compound & symmetry & functional & theoretical band gap with spin-orbit coupling [eV] & lab value \\
\hline
InAgTe$_{2}$ & R3m, no. 160 & HSE06 & 0.00 & InAgTe2 (I-42d): band gap = 1.0 eV (bulk) \\
AuCu$_{2}$Rh & P4/mmm, no. 123 & r2SCAN & 0.00 & - \\